First-principles data

* Ti2WNiSi4 (Pm), -1.2% biaxial strain in the (001) plane: PBE computed band gap 0.00 eV
* orthorhombic PbSnS2 (Pmm2): PW91 formation energy -0.63 eV/atom